First-principles data

Q: What does r2SCAN ΔSCF on r2SCAN+rVV10 geometries give for a Cl atom (in Cl2Si; bonded to Si, and to Ru of the surface) of reacted SiCl4 (split into Cl2Si (on Ru) and 2 × Cl (on Al and Ru)) on pristine RuAl (110) facet (coverage 1.00 per nm²) (remark: its lab check passed, but had no case like this; other products may be lower)?
A: The chlorine 2p3/2 electron binding energy below the Fermi level after calibration against a single experimental peak is 199.27 eV.

Q: What does transition-state theory on r2SCAN+rVV10 give for the reaction O-H* + Hf(NMe2)4 → O-Hf(NMe2)3* + HNMe2 (Hf(NMe2)4 = tetrakis(dimethylamido)hafnium) on a-HfO2 with an OH site density of 6.7 sites/nm² (1.19 nm² cell, gas at 10 Pa) (remark: this method missed its lab check on sticking probabilities; a lower path may exist; includes a rearrangement of the surface; one patch of a glass that a learned potential made; with estimated vibrations)?
A: The log10 of the net rate per site in s⁻¹ at 150 °C, for this reaction in the absence of competing ones is 4.1, the log10 of the net rate per site in s⁻¹ at 250 °C, for this reaction in the absence of competing ones is 4.1, the log10 of the net rate per site in s⁻¹ at 350 °C, for this reaction in the absence of competing ones is 4.0 and the log10 of the net rate per site in s⁻¹ at 450 °C, for this reaction in the absence of competing ones is 4.0.

Task: estimate the r2SCAN+rVV10 result for a free-standing (001) film of 6 cation layers cut from polar orthorhombic (Pca21) ZrO2 (polar axis c, 1×2 cell, with 2 × (OH⁻ added on the positive face and H⁺ added on the negative face), doped with 1 Ti for Zr per 53 Å² cell, dopants in the outermost cation layer at the polarization's negative face) (remark: not checked against measurements; sensitive to the arrangement of H; the k-mesh can miss a band edge).
Answer: ionisation potential at the positive polar surface 6.82 eV, ionisation energy I of the surface with negative bound charge 5.93 eV, E_ea (positively polarised face) 3.05 eV, depth of the conduction band minimum below the vacuum level of the negative polar face 2.16 eV and calculated bandgap energy (counting any surface states) 3.76 eV

Task: estimate the RPBE on r2SCAN geometries result for Ag diffusion via vacancies in TiN in Fm-3m, cubic (on N's site, paired with a vacancy of N) (remark: the same calculation in r2SCAN missed its lab check).
Answer: activation energy of diffusion at a fixed vacancy concentration 3.11 eV

Task: estimate the r2SCAN meta-GGA result for a Ni substitutional on Al in w-AlN (in its lowest form at each charge) (remark: not checked against measurements).
Answer: ε(-2/-1) − E_v 4.18 eV, d(E_T − E_V)/dp, -1/-2 level 13 meV/GPa and rate of change with pressure of E_C − E_T for the (-1/-2) level 29 meV/GPa

Q: What does r2SCAN + T-matrix and Boltzmann transport give for an Er substitutional in diamond cubic Si (charge -1, Er relaxed off the site, no free-carrier scattering, 1e20 defects/cm³) (remark: this method missed its lab check on dopants that give free carriers; rough, as an atom is too loosely held to be harmonic)?
A: The mean phonon-defect scattering rate at 1 THz (mass perturbation only) is 0.84 ns⁻¹, the mean phonon-defect scattering rate at 1.5 THz (mass perturbation only) is 6.9 ns⁻¹, the mean phonon-defect scattering rate at 2 THz (mass perturbation only) is 57 ns⁻¹, the mean phonon-defect scattering rate at 3 THz (mass perturbation only) is 220 ns⁻¹, the mean phonon-defect scattering rate at 4 THz (mass perturbation only) is 80 ns⁻¹ and the mean phonon-defect scattering rate at 6 THz (mass perturbation only) is 71 ns⁻¹.

Q: What does PBE0-D3(BJ)//ωB97X-D3(BJ) give for the gas-phase dissociative ionization e⁻ + BClBr → BCl + Br⁺ + 2 e⁻ (remark: not checked against measurements)?
A: The thermochemical threshold at 0 K is 14.76 eV.

Task: estimate the PBE0-D3(BJ)//ωB97X-D3(BJ) result for gaseous CoF2(OH) (name: difluoro(hydroxo)cobalt) (remark: not checked against measurements; a ground state's spin is unsure).
Answer: adiabatic IP 11.46 eV

Task: estimate the r2SCAN meta-GGA result for an additional copper atom in the amorphous TiO2 matrix (charge +1, mean over cells) (remark: not checked against measurements; a learned potential made the glass).
Answer: E_m (10 Å, from lowest-energy site) 1.14 eV

Q: What does ωB97M-V//ωB97X-D3(BJ) give for the gas-phase dissociation ReS3⁻ → ReS2⁻ + S (remark: not checked against measurements; unsure, as CCSD(T) disagrees)?
A: The ΔE_diss(0 K) is 5.48 eV.

Q: What does r2SCAN+rVV10//rev-vdW-DF2 give for the dissociation step *MoO2(CH3)I → *MoO2I + *CH3 on the (110) facet of Mo (remark: the same calculation in rev-vdW-DF2 missed its lab check; the barrier may be too low, as DFT didn't follow the whole path)?
A: The intrinsic activation energy of the surface step, from the adsorbed reactant is 0.32 eV.

Q: What does PBEsol ΔSCF on r2SCAN+rVV10 geometries give for a surface Ti atom (bonded to 4 O, and to 2 F of the adsorbate; 0.6 Å below the adsorbate-free surface's top heavy atom) beside reacted F2 (split into 2 × F (on Ti)) on bare, unpassivated (101) surface of the anatase polymorph of TiO2 (coverage 0.86 per nm²) (remark: its lab check passed, but had no case like this; its calibration, in a metal, may not carry over; other products may be lower; less sure, as electrons probably drifted into a level that the hole pulls down; less sure for a transition metal in a compound)?
A: The Ti 2p3/2 XPS peak position on a binding-energy scale zeroed at the adsorbate-free surface's vacuum level and calibrated with one measured line is 463.56 eV.

Task: estimate the rev-vdW-DF2 result for solid Al(C4H14BN2)2H (C4H14BN2 has SMILES CN(C)[BH2-]N(C)C) (molecular crystal, space group Pnn2, 2 formula units per primitive cell, an ordered model of a disordered crystal) (remark: this method missed its lab check on differences between like compounds).
Answer: ZPE correction to the sublimation energy -0.9 kJ mol⁻¹

Q: What does rev-vdW-DF2 give for CH3C(N)N on the (0001) surface of cobalt?
A: The Bader charge on the adsorbate (net) is -1.20 e, the ΔWF on adsorption, 0.85 nm² per adsorbate is -0.63 eV and the highest unscaled harmonic adsorbate frequency ω_max is 3044 cm^-1.

Q: What does ωB97M-V/C-PCM//B3LYP-D4 give for the aqueous cleavage of the Si-F bond of Si(OSiH3)3-F (a cluster model of fluorinated SiO2) by water (helped by NH4⁺) (3 further explicit waters, etchant at 1 mol/L, associative path) (remark: this method missed its lab check)?
A: The Gibbs free energy of association of the separated reactants into the reactant complex at 25 °C is 42.6 kJ mol⁻¹, the free energy of the Si–O bond-forming transition state TS1 relative to the isolated reactants at 25 °C is 58.1 kJ mol⁻¹, the free-energy difference at 25 °C (first intermediate, an adduct, minus separated reactants) is 52.5 kJ mol⁻¹, the Gibbs free energy of the second intermediate (adduct) relative to the separated reactants at 25 °C is 83.5 kJ mol⁻¹, the free energy of the third transition state (Si-F bond breaking) with respect to the isolated reactants at 25 °C is 98.6 kJ mol⁻¹ and the free energy of the product complex with respect to the isolated reactants at 25 °C is 49.2 kJ mol⁻¹.

Q: What does HSE06 on r2SCAN geometries give for an O atom (bonded to 1 In and 3 Zn at 2.00 to 2.10 Å) in amorphous 5:1:6 indium-gallium-zinc oxide (defect-free, quenched sample 1) (remark: such values missed their lab check; a learned potential made the glass)?
A: The electric quadrupole coupling constant C_Q of the O-17 nucleus is 2.84 MHz.

Task: estimate the CCSD(T)//PBE0-D3(BJ) result for the gas-phase reaction SbH2(vinyl) → SbH + C2H4 (remark: not checked against measurements).
Answer: enthalpy change of the reaction at 298 K 65.7 kJ mol⁻¹

Q: What does r2SCAN meta-GGA give for V_O–F complex near the a-Al2O3/a-In3GaZn2O8 interface (0.4 Å into the amorphous Al2O3 from interface 1) (remark: one site in one model; a lower structure may be missing; not checked against measurements)?
A: The ΔE_pass relative to F2 molecules, E_F at mid-gap of a-In3GaZn2O8 (negative = exothermic) is -3.33 eV and the passivation reaction energy with HF as source and 1/2 H2 as by-product, E_F at mid-gap of amorphous In3GaZn2O8 (negative if exothermic) is -0.51 eV.

Task: estimate the HSE06 on r2SCAN geometries result for an H atom (neighbours Ga at 2.09 Å (which has 3 O); nearest O at 2.67 and 2.75 Å; H at 0.774 Å) at an O vacancy holding two H (charge +1; as H2; the missing O was bonded to 2 In and 1 Ga; nearest metals In at 2.1 Å, Ga at 2.3 Å, In at 3.0 Å, Ga at 3.7 Å and Ga at 3.8 Å) in am-InGaZnO4 (remark: a learned potential made the glass; it may ionize in a larger cell; this form is never the stable one in HSE06).
Answer: s-orbital spin population in the atom's PAW sphere -0.003 electrons

Q: What does HSE06 hybrid DFT give for ZrO2:Bi (12.5 cat%) in the monoclinic P21/c phase with compensating V_O on 3.12% of sites (stress-free, one quasi-random Zr28Bi4O62 cell) (remark: not checked against measurements)?
A: The tr(ε_∞)/3 is 4.62.

Task: estimate the RPBE//r2SCAN+rVV10 result for the etch reaction Ru(s) + 3 Hacac(g) → Ru(acac)3(g) + 1.5 H2(g) of bulk Ru in P63/mmc (remark: only r2SCAN+rVV10 has a lab check's verdict).
Answer: overall energy of reaction per atom etched 1.62 eV

Task: estimate the harmonic transition-state theory on optB88-vdW//rev-vdW-DF2 result for the reaction Al(acac)(CH3)2* → Al(acac)(CH3)* + CH3* on Al/Rh-terminated RhAl(110) (acac: acetylacetonate) (remark: the same calculation in rev-vdW-DF2 missed its lab check on barriers; the saddle has no imaginary mode on a rigid slab; an earlier saddle may be higher).
Answer: base-10 logarithm of the forward reaction rate constant in s⁻¹ at 200 °C 9.5, base-10 logarithm of the forward reaction rate constant in s⁻¹ at 300 °C 10.0, base-10 logarithm of the forward reaction rate constant in s⁻¹ at 400 °C 10.4, log10(k_rev/s⁻¹) at 300 °C, per site at unit coverages 7.0 and log10 of the reactive sticking probability at 300 °C 0.0

Task: estimate the harmonic transition-state theory on r2SCAN+rVV10//rev-vdW-DF2 result for the reaction HCl* → Cl* + H* on Al-terminated θ-CuAl2(001) precovered with 9.6 Cl per nm² (1.46 nm² cell) (remark: the same calculation in rev-vdW-DF2 missed its lab check on clean surfaces' barriers; the surface itself rearranges; the layer has a lower arrangement that the search missed; may include a further rebuilding of the surface).
Answer: base-10 logarithm of the forward reaction rate constant in s⁻¹ at 200 °C 6.3, base-10 logarithm of the forward reaction rate constant in s⁻¹ at 300 °C 7.3 and base-10 logarithm of the forward reaction rate constant in s⁻¹ at 400 °C 8.0

Task: estimate the r2SCAN+rVV10 result for the reaction O-H* + O-Zr(NMe2)3* → (O)2Zr(NMe2)2* + HNMe2 (later ligand exchange; following O-H* + Zr(NMe2)4 → O-Zr(NMe2)3* + HNMe2; the grafted Zr is bonded to one O and two OH of the surface) on hydroxylated α-Al2O3(0001), with 15.3 bridging OH per nm² (1.37 nm² cell).
Answer: zero-point correction to the activation barrier -0.10 eV and zero-point vibrational energy (ZPVE) correction to the reaction energy for forming the separated products -0.02 eV